Calculated properties

Within r2SCAN+rVV10, the etch step (*Si)2(*SiF)SiF + HF(g) → (*Si)2SiF2 + *SiHF (HF breaking the Si-Si dimer bond; doped with P; P in place of a subsurface Si, two bonds from the site) on Si(100)-(2×1):F with one F per dimer atom (1.18 nm² surface cell) (remark: a state is metallic, and so sensitive to the k-mesh; for very heavy doping, and the dopant's effect is uncertain by about 0.1 eV) is found to have a ΔE_ZPE for forming the product from the separated reactants of 0.04 eV.